Relaxed structures from a DFT study of Hf on In's site in InAlP2 (P-4m2)

They can include metastable forms and reference structures, such as a clean host or a free molecule. Learned potentials proposed many of the starting structures, and made any amorphous part.

A periodic cell (Al12HfIn11P24, charge -1, net moment 2 μB), relaxed in DD-RSH-CAM:
48
Lattice="-4.0164 -8.0328 -5.6938 4.0164 -8.0328 5.6938 -8.0328 4.0164 5.6938" pbc="T T T"
Al -6.018 -6.033 -2.852
Al -1.991 -6.021 -2.822
P -2 -12.063 -1.558
P -6.019 -8.03 -1.551
P -6.022 -4.017 -1.559
P -1.998 -8.033 -1.545
P -1.984 -4.003 -1.547
In -0.006 -12.086 0.021
In -4.008 -8.032 0
In 0.005 -8.038 0.016
In -8.064 -4.005 -0.035
In -4.004 -4.011 -0.013
In 0.008 -3.981 0.032
Hf -0.004 -0.005 0.013
P -0.001 -10.053 1.548
P -4.011 -10.043 1.547
P -8.037 -6.011 1.537
P -4.018 -6.019 1.548
P -8.038 -2.01 1.546
P -4.017 -2.004 1.546
P 0.022 -14.104 1.579
P 0.004 -6.023 1.552
P 0.011 -1.964 1.59
Al -6.034 -10.037 2.828
Al -2.005 -10.043 2.843
Al -6.033 -6.023 2.837
Al -2.007 -6.034 2.842
Al -6.029 -2.001 2.835
Al -10.026 -6.023 2.864
Al -2.012 -2.002 2.851
P -6.08 -12.043 4.106
P -6.045 -8.032 4.126
P -2.021 -8.038 4.139
P 2.055 -8.042 4.122
P -6.037 -4.012 4.126
P -2.008 -4.025 4.129
P -6.035 0.005 4.133
In -4.035 -8.037 5.682
In 0.022 -8.034 5.665
In -4.022 -4.021 5.674
In 0.005 -4.021 5.685
In -4.022 0.004 5.685
P -4.022 -6.024 7.229
P 0.003 -6.032 7.239
P -4.023 -2.014 7.227
Al -6.016 -6.028 8.533
Al -2.017 -6.027 8.523
Al -6.015 -2.016 8.539

A periodic cell (Al12HfIn11P24, net moment 1 μB), relaxed in DD-RSH-CAM with forces of up to 0.14 eV/Å left:
48
Lattice="-4.0164 -8.0328 -5.6938 4.0164 -8.0328 5.6938 -8.0328 4.0164 5.6938" pbc="T T T"
Al -6.03 -6.029 -2.846
Al -2 -6.02 -2.826
P -2.013 -12.052 -1.563
P -6.026 -8.032 -1.558
P -2.003 -8.041 -1.558
P -6.021 -4.018 -1.561
P -2.001 -4.009 -1.549
In -0.004 -12.06 -0.003
In -8.033 -8.025 -0.006
In -4.012 -8.026 -0.01
In -8.023 -4.013 0.001
In -4.013 -4.017 -0.003
In 0.008 -4.004 0.01
P 0.012 -14.089 1.549
P -4.007 -10.034 1.538
P -0.004 -10.049 1.541
P -8.03 -6.023 1.549
P -4.015 -6.025 1.548
P 0.001 -6.03 1.545
P -8.033 -2.007 1.556
P -4.019 -2.011 1.552
P -0.02 -1.982 1.566
Al -6.013 -10.009 2.823
Al -2.005 -10.044 2.839
Al -10.034 -6.027 2.848
Al -6.022 -6.02 2.844
Al -2.006 -6.03 2.841
Al -6.024 -2.007 2.846
Al -2.025 -2.022 2.872
P -6.021 -12.032 4.108
P -6.022 -8.02 4.136
P -2.012 -8.037 4.126
P 2.01 -8.041 4.118
P -6.026 -4.014 4.136
P -2.014 -4.035 4.148
P -6.024 -0.001 4.135
In -4.013 -8.039 5.689
In -0.012 -8.036 5.692
In -8.029 -4.024 5.692
In -4.023 -4.016 5.696
In 0.001 -4.014 5.689
P -4.013 -6.032 7.237
P 0 -6.022 7.239
P -4.014 -1.998 7.237
Al -6.027 -6.043 8.517
Al -2.007 -6.037 8.531
Al -6.022 -1.997 8.525
Hf -4.012 -4.025 11.357

A periodic cell (Al12HfIn11P24, charge -3), relaxed in DD-RSH-CAM:
48
Lattice="-4.0164 -8.0328 -5.6938 4.0164 -8.0328 5.6938 -8.0328 4.0164 5.6938" pbc="T T T"
P -3.979 -6.153 -4.097
Al -6.002 -6.043 -2.863
Al -1.994 -6.019 -2.802
P -1.993 -12.075 -1.555
P -6.018 -8.03 -1.551
P -6.008 -4.019 -1.568
P -1.993 -8.032 -1.527
P -1.952 -3.989 -1.534
In -8.087 -3.991 -0.081
In -4.01 -8.038 0.003
In 0.011 -8.042 0.031
In -3.991 -4.005 -0.027
Hf 0 -0.026 0.002
In -0.019 -12.125 0.078
In 0.026 -3.934 0.083
P -8.039 -5.992 1.527
P -4.025 -6.016 1.544
P -8.049 -2.015 1.55
P -4.016 -1.997 1.542
P -4.011 -10.054 1.551
P 0.013 -10.042 1.564
P 0.001 -6.026 1.551
P 0.039 -1.905 1.63
Al -6.044 -10.032 2.827
Al -2.001 -10.037 2.839
Al -6.046 -6.027 2.834
Al -2.013 -6.05 2.835
Al -6.033 -1.995 2.822
Al -2.004 -1.991 2.835
Al -10.01 -6.025 2.889
P -6.123 -12.048 4.068
P -6.071 -8.032 4.129
P -2.056 -8.043 4.14
P 2.09 -8.019 4.119
P -6.041 -4.011 4.115
P -2.011 -4.03 4.109
P -6.041 0.005 4.127
In 0.031 -8.032 5.627
In -4.063 -8.043 5.685
In -4.022 -4.025 5.665
In 0.004 -4.03 5.673
In -4.026 0.014 5.682
P -4.03 -6.024 7.226
P 0.009 -6.041 7.237
P -4.03 -2.015 7.216
Al -2.016 -6.034 8.511
Al -6.018 -2.014 8.539
Al -6.004 -6.006 8.561

A periodic cell (Al12HfIn11P24, charge -2, net moment 1 μB), relaxed in DD-RSH-CAM:
48
Lattice="-4.0164 -8.0328 -5.6938 4.0164 -8.0328 5.6938 -8.0328 4.0164 5.6938" pbc="T T T"
Hf -4.017 -8.038 -5.676
Al -6.012 -6.038 -2.853
Al -1.986 -6.022 -2.812
P -1.996 -12.069 -1.555
P -6.024 -4.017 -1.556
P -6.022 -8.028 -1.545
P -1.997 -8.031 -1.532
P -1.976 -3.997 -1.542
In -0.007 -12.101 0.032
In -4.011 -8.035 0.006
In 0.009 -8.037 0.023
In -8.084 -4.003 -0.05
In -4.003 -4.006 -0.014
In 0.011 -3.964 0.045
P -0.001 -10.056 1.549
P -8.041 -6.004 1.535
P -4.018 -6.016 1.549
P -8.044 -2.014 1.543
P -4.014 -1.997 1.548
P 0.033 -14.118 1.596
P -4.009 -10.049 1.551
P 0.005 -6.02 1.553
P 0.024 -1.949 1.609
Al -6.042 -10.039 2.823
Al -2.004 -10.043 2.844
Al -6.038 -6.022 2.833
Al -2.008 -6.037 2.842
Al -6.033 -1.998 2.827
Al -2.006 -1.993 2.848
Al -10.019 -6.018 2.877
P -6.099 -12.047 4.084
P -6.054 -8.033 4.121
P -2.022 -8.04 4.143
P 2.071 -8.043 4.113
P -6.041 -4.01 4.119
P -2.006 -4.025 4.123
P -6.042 0.007 4.129
In -4.043 -8.041 5.677
In 0.036 -8.032 5.655
In -4.023 -4.023 5.666
In 0.006 -4.025 5.684
In -4.028 0.008 5.685
P -4.028 -6.025 7.22
P 0.009 -6.037 7.241
P -4.028 -2.017 7.22
Al -6.012 -6.026 8.535
Al -2.023 -6.029 8.513
Al -6.011 -2.02 8.541
